Relaxed structures from a DFT study of interstitial F at the 1/2⟨111⟩ screw dislocation in Ta (Im-3m)

They can include metastable forms and reference structures, such as a clean host or a free molecule. Learned potentials proposed many of the starting structures, and made any amorphous part.

The defect in the dipole's cell (FTa405), relaxed in PBEsol with the first 207 atoms held:
406
Lattice="20.1175 -20.9409 1.3583 20.1175 20.9409 -1.3583 0 0 8.5265" pbc="T T T"
Ta 20.804 17.443 -1.094
Ta 11.43 10.471 -0.601
Ta 15.443 8.143 -0.408
Ta 15.443 12.799 -0.393
Ta 23.48 12.792 -0.355
Ta 19.456 10.471 -0.34
Ta 19.46 15.12 -0.248
Ta 6.075 5.815 -0.018
Ta 15.485 -1.178 0.117
Ta 10.098 3.543 0.249
Ta 4.705 -1.177 0.336
Ta 10.095 8.146 0.263
Ta 27.534 -8.144 0.534
Ta 11.452 -3.509 0.509
Ta 14.115 5.815 0.529
Ta 14.104 10.471 0.475
Ta 18.118 8.146 0.607
Ta 18.118 12.797 0.62
Ta 8.746 1.156 0.714
Ta 4.737 3.485 0.741
Ta 22.138 15.115 0.682
Ta 18.129 3.491 0.756
Ta 7.401 -5.836 0.891
Ta 14.124 1.143 0.868
Ta 18.154 -1.172 1.024
Ta 8.749 5.826 1.104
Ta 18.168 -5.827 1.238
Ta 3.366 -3.504 1.169
Ta 7.351 -1.213 1.179
Ta 22.187 -12.796 1.279
Ta 22.187 -8.145 1.292
Ta 14.141 -3.52 1.258
Ta 26.201 -10.47 1.424
Ta 12.771 8.145 1.365
Ta 12.771 12.797 1.38
Ta 3.385 1.16 1.489
Ta 12.771 3.489 1.484
Ta 16.779 10.472 1.513
Ta 30.212 -8.145 1.636
Ta 10.095 -5.832 1.634
Ta 10.096 -1.192 1.639
Ta 16.785 5.818 1.579
Ta 20.796 12.794 1.581
Ta 24.825 15.109 1.56
Ta 20.804 17.443 1.748
Ta 16.803 1.158 1.829
Ta 7.421 3.49 1.853
Ta 6.049 -3.521 2.023
Ta 16.823 -3.507 2.117
Ta 12.84 -1.213 2.105
Ta 20.849 -10.471 2.239
Ta 20.847 -5.822 2.173
Ta 11.442 5.825 2.249
Ta 11.43 10.471 2.241
Ta 24.862 -12.799 2.291
Ta 16.826 -8.151 2.261
Ta 24.862 -8.143 2.306
Ta 2.035 -1.172 2.281
Ta 12.789 -5.837 2.379
Ta 6.066 1.143 2.444
Ta 15.443 8.143 2.435
Ta 15.443 12.799 2.449
Ta 28.875 -10.47 2.5
Ta 19.456 10.471 2.502
Ta 23.48 12.792 2.488
Ta 11.444 1.152 2.59
Ta 15.453 3.483 2.594
Ta 19.46 15.12 2.594
Ta 8.739 -3.509 2.764
Ta 6.075 5.815 2.825
Ta 19.502 -3.498 3.03
Ta 15.485 -1.178 2.959
Ta 23.519 -15.124 3.134
Ta 10.098 3.543 3.091
Ta 10.095 8.146 3.105
Ta 23.526 -10.471 3.228
Ta 19.508 -8.149 3.173
Ta 15.482 -5.833 3.197
Ta 4.705 -1.177 3.178
Ta 14.104 10.471 3.317
Ta 27.534 -12.796 3.361
Ta 27.534 -8.144 3.376
Ta 11.452 -3.509 3.352
Ta 14.115 5.815 3.371
Ta 18.118 8.146 3.449
Ta 18.118 12.796 3.462
Ta 22.138 15.115 3.524
Ta 8.746 1.156 3.556
Ta 4.737 3.485 3.583
Ta 18.129 3.491 3.598
Ta 7.401 -5.836 3.733
Ta 14.124 1.143 3.71
Ta 22.175 -17.45 3.944
Ta 18.154 -1.172 3.866
Ta 8.749 5.826 3.946
Ta 3.366 -3.504 4.011
Ta 7.351 -1.213 4.021
Ta 22.187 -12.796 4.121
Ta 22.187 -8.145 4.134
Ta 18.168 -5.827 4.08
Ta 14.141 -3.52 4.1
Ta 12.771 8.145 4.207
Ta 12.771 12.797 4.222
Ta 26.201 -10.47 4.266
Ta 3.385 1.16 4.331
Ta 12.771 3.489 4.326
Ta 16.785 5.818 4.422
Ta 16.779 10.472 4.355
Ta 20.796 12.794 4.423
Ta 24.825 15.109 4.402
Ta 30.211 -8.145 4.478
Ta 10.095 -5.832 4.476
Ta 10.096 -1.192 4.481
Ta 20.804 17.443 4.59
Ta 16.803 1.158 4.671
Ta 7.421 3.49 4.695
Ta 6.049 -3.521 4.865
Ta 12.84 -1.213 4.947
Ta 20.846 -5.822 5.015
Ta 16.823 -3.507 4.959
Ta 24.862 -12.799 5.134
Ta 20.849 -10.471 5.081
Ta 16.826 -8.151 5.103
Ta 24.862 -8.143 5.149
Ta 2.035 -1.172 5.123
Ta 11.441 5.825 5.091
Ta 11.43 10.471 5.083
Ta 12.789 -5.837 5.221
Ta 28.875 -10.47 5.342
Ta 6.066 1.143 5.286
Ta 15.443 8.143 5.277
Ta 19.456 10.471 5.344
Ta 15.443 12.799 5.292
Ta 23.48 12.792 5.33
Ta 11.444 1.152 5.432
Ta 15.453 3.483 5.436
Ta 19.46 15.12 5.436
Ta 8.739 -3.509 5.606
Ta 6.075 5.815 5.667
Ta 15.485 -1.178 5.801
Ta 19.502 -3.498 5.872
Ta 10.098 3.543 5.934
Ta 10.094 8.146 5.947
Ta 23.519 -15.124 5.976
Ta 19.508 -8.149 6.015
Ta 15.482 -5.833 6.039
Ta 4.705 -1.177 6.02
Ta 23.526 -10.471 6.07
Ta 27.534 -12.796 6.204
Ta 27.534 -8.144 6.218
Ta 11.452 -3.509 6.194
Ta 14.115 5.815 6.213
Ta 14.104 10.471 6.159
Ta 18.118 8.146 6.291
Ta 18.118 12.796 6.304
Ta 8.746 1.156 6.398
Ta 4.736 3.485 6.425
Ta 18.129 3.491 6.441
Ta 22.138 15.115 6.365
Ta 7.401 -5.836 6.575
Ta 14.124 1.143 6.553
Ta 18.154 -1.172 6.708
Ta 22.175 -17.45 6.786
Ta 8.749 5.826 6.788
Ta 18.168 -5.827 6.922
Ta 3.366 -3.504 6.854
Ta 14.141 -3.52 6.942
Ta 7.351 -1.213 6.863
Ta 22.187 -12.796 6.963
Ta 22.187 -8.145 6.976
Ta 12.771 8.145 7.049
Ta 26.201 -10.47 7.108
Ta 12.771 12.797 7.063
Ta 3.385 1.16 7.173
Ta 12.771 3.489 7.168
Ta 16.779 10.472 7.197
Ta 24.825 15.109 7.244
Ta 30.211 -8.145 7.32
Ta 10.095 -5.832 7.318
Ta 10.096 -1.192 7.323
Ta 16.785 5.818 7.263
Ta 20.796 12.794 7.264
Ta 16.803 1.158 7.513
Ta 7.421 3.49 7.536
Ta 6.049 -3.521 7.707
Ta 16.823 -3.507 7.802
Ta 12.839 -1.213 7.789
Ta 20.849 -10.471 7.924
Ta 16.826 -8.151 7.946
Ta 20.847 -5.822 7.858
Ta 11.442 5.825 7.933
Ta 24.862 -12.799 7.976
Ta 24.862 -8.143 7.991
Ta 2.035 -1.172 7.965
Ta 12.789 -5.837 8.063
Ta 6.066 1.143 8.128
Ta 28.875 -10.47 8.185
Ta 11.444 1.152 8.274
Ta 15.453 3.483 8.277
Ta 8.739 -3.509 8.448
Ta 19.502 -3.498 8.715
Ta 23.519 -15.124 8.819
Ta 23.526 -10.471 8.913
Ta 19.508 -8.149 8.858
Ta 15.482 -5.833 8.882
Ta 27.534 -12.796 9.046
Ta 22.175 -17.45 9.629
Ta 27.518 10.473 -0.529
Ta 23.474 8.158 -0.354
Ta 19.455 5.825 -0.272
Ta 23.454 3.505 -0.206
Ta 19.471 1.162 -0.063
Ta 34.335 3.519 -0.138
Ta 19.481 19.773 -0.012
Ta 23.491 -1.168 0.079
Ta 30.208 1.088 0.26
F 30.21 3.653 0.262
Ta 30.211 5.903 0.264
Ta 27.533 -3.494 0.412
Ta 36.932 -1.17 0.402
Ta 26.165 8.157 0.502
Ta 26.17 12.793 0.497
Ta 11.443 -8.15 0.598
Ta 22.137 10.475 0.598
Ta 32.964 1.212 0.681
Ta 26.087 3.519 0.653
Ta 22.125 5.835 0.669
Ta 31.557 -5.828 0.795
Ta 18.131 17.447 0.794
Ta 22.136 1.163 0.885
Ta 26.171 -1.15 1.029
Ta 32.928 5.841 0.978
Ta 22.174 -3.495 1.146
Ta 18.18 -15.107 1.209
Ta 35.569 -3.487 1.157
Ta 31.566 -1.157 1.211
Ta 18.169 -10.468 1.3
Ta 28.858 8.171 1.311
Ta 14.141 -12.784 1.389
Ta 14.136 -8.149 1.409
Ta 26.19 -5.816 1.369
Ta 35.619 1.167 1.545
Ta 24.823 10.476 1.483
Ta 10.094 -10.454 1.629
Ta 30.207 -3.555 1.648
Ta 28.594 3.462 1.622
Ta 24.798 5.843 1.562
Ta 20.793 8.154 1.572
Ta 16.786 15.123 1.606
Ta 20.794 3.499 1.716
Ta 24.786 1.168 1.798
Ta 20.835 -19.779 1.906
Ta 34.23 -5.815 1.917
Ta 20.824 -1.169 1.968
Ta 31.614 3.514 2.01
Ta 16.851 -17.438 2.075
Ta 20.85 -15.117 2.145
Ta 24.851 -3.487 2.148
Ta 28.85 -1.161 2.133
Ta 31.556 8.15 2.065
Ta 16.831 -12.785 2.244
Ta 34.248 -1.142 2.292
Ta 27.518 10.474 2.315
Ta 12.787 -10.468 2.428
Ta 27.469 5.866 2.406
Ta 28.864 -5.827 2.493
Ta 38.28 1.166 2.452
Ta 23.472 8.159 2.486
Ta 23.449 3.508 2.641
Ta 19.454 5.825 2.57
Ta 8.746 -8.151 2.664
Ta 27.408 1.161 2.703
Ta 34.296 3.522 2.703
Ta 19.471 1.162 2.78
Ta 19.483 19.773 2.829
Ta 32.882 -3.486 2.893
Ta 23.49 -1.164 2.919
Ta 19.511 -17.442 2.99
Ta 30.185 1.197 3.099
Ta 30.194 5.837 3.113
Ta 15.495 -15.1 3.165
Ta 19.512 -12.789 3.157
Ta 23.52 -5.819 3.162
Ta 36.926 -1.167 3.242
Ta 15.48 -10.468 3.257
Ta 27.536 -3.492 3.255
Ta 26.16 8.162 3.35
Ta 26.171 12.791 3.339
Ta 11.442 -8.151 3.44
Ta 22.136 10.475 3.441
Ta 32.967 1.219 3.515
Ta 26.124 3.52 3.504
Ta 22.123 5.835 3.513
Ta 31.556 -5.825 3.637
Ta 18.132 17.448 3.637
Ta 22.134 1.166 3.728
Ta 32.918 5.838 3.816
Ta 26.169 -1.153 3.884
Ta 22.175 -3.493 3.988
Ta 35.569 -3.489 3.998
Ta 18.175 -15.11 4.051
Ta 18.168 -10.469 4.142
Ta 31.565 -1.135 4.052
Ta 14.138 -12.784 4.229
Ta 26.192 -5.815 4.212
Ta 28.862 8.155 4.152
Ta 14.134 -8.15 4.251
Ta 28.822 3.513 4.296
Ta 24.824 10.476 4.327
Ta 35.621 1.167 4.381
Ta 24.805 5.844 4.406
Ta 20.793 8.154 4.414
Ta 16.787 15.123 4.449
Ta 10.097 -10.469 4.471
Ta 30.209 -3.538 4.491
Ta 24.801 1.168 4.647
Ta 20.795 3.5 4.56
Ta 20.833 -19.779 4.747
Ta 34.231 -5.816 4.759
Ta 20.823 -1.168 4.811
Ta 31.6 3.511 4.753
Ta 16.836 -17.435 4.92
Ta 31.561 8.155 4.91
Ta 20.85 -15.117 4.986
Ta 24.854 -3.488 4.992
Ta 28.858 -1.133 4.97
Ta 16.829 -12.785 5.086
Ta 34.253 -1.154 5.128
Ta 27.504 5.838 5.237
Ta 27.517 10.473 5.157
Ta 12.789 -10.468 5.268
Ta 28.865 -5.824 5.334
Ta 38.288 1.166 5.291
Ta 23.476 8.158 5.33
Ta 19.455 5.825 5.413
Ta 8.746 -8.153 5.507
Ta 27.456 1.217 5.522
Ta 23.469 3.508 5.475
Ta 34.298 3.521 5.539
Ta 19.473 1.163 5.623
Ta 32.884 -3.493 5.733
Ta 19.482 19.772 5.671
Ta 19.51 -17.441 5.83
Ta 23.497 -1.166 5.764
Ta 30.236 1.196 5.945
Ta 30.227 5.837 5.943
Ta 15.5 -15.097 6.002
Ta 19.513 -12.788 5.999
Ta 23.52 -5.819 6.005
Ta 15.482 -10.466 6.099
Ta 27.537 -3.485 6.095
Ta 36.933 -1.166 6.088
Ta 26.169 8.157 6.188
Ta 26.172 12.79 6.181
Ta 11.443 -8.152 6.281
Ta 33.014 1.161 6.335
Ta 26.127 3.521 6.34
Ta 22.138 10.475 6.283
Ta 22.13 5.832 6.353
Ta 31.558 -5.828 6.478
Ta 18.133 17.445 6.478
Ta 22.143 1.167 6.567
Ta 32.953 5.865 6.647
Ta 26.175 -1.143 6.72
Ta 22.176 -3.494 6.83
Ta 35.572 -3.489 6.842
Ta 18.181 -15.107 6.892
Ta 31.572 -1.165 6.889
Ta 18.169 -10.468 6.984
Ta 28.808 3.515 7.039
Ta 28.866 8.15 6.998
Ta 14.145 -12.78 7.068
Ta 14.135 -8.15 7.093
Ta 26.192 -5.815 7.053
Ta 35.636 1.166 7.231
Ta 24.809 5.842 7.244
Ta 24.825 10.474 7.168
Ta 10.092 -10.469 7.313
Ta 30.21 -3.554 7.333
Ta 20.794 8.153 7.255
Ta 16.787 15.122 7.291
Ta 20.794 3.499 7.399
Ta 31.825 3.462 7.428
Ta 24.803 1.168 7.483
Ta 20.834 -19.78 7.589
Ta 34.232 -5.817 7.601
Ta 20.825 -1.168 7.652
Ta 16.855 -17.436 7.754
Ta 20.851 -15.117 7.829
Ta 24.854 -3.486 7.833
Ta 28.855 -1.153 7.81
Ta 31.564 8.172 7.752
Ta 16.833 -12.784 7.93
Ta 34.251 -1.151 7.984
Ta 12.789 -10.467 8.11
Ta 38.287 1.162 8.135
Ta 27.494 5.841 8.075
Ta 28.864 -5.827 8.176
Ta 8.746 -8.152 8.348
Ta 27.455 1.212 8.357
Ta 32.887 -3.496 8.576
Ta 19.511 -17.442 8.674
Ta 15.506 -15.099 8.846
Ta 19.514 -12.789 8.841
Ta 23.52 -5.82 8.847
Ta 15.483 -10.466 8.941
